PET-MAD-S 1.6 (machine-learned potential) predicts that Pd2Cd (P63/mmc) has a V/N of 17.1 Å³ per atom.
revTPSS predicts that Mo₂Nb (#139) has a V/N of 16.3 Å³ per atom.